1. rhombohedral MnFe₂Ge (#166), -3% biaxial strain parallel to (0001): SevenNet-0 (machine-learned potential) strain energy 26.99 meV atom⁻¹, average in-plane stress (tensile positive) -12.92 GPa